TM run on Ti3MoRu2 (space group P4/mmm) finished: mean atomic volume = 14.8 Å^3/atom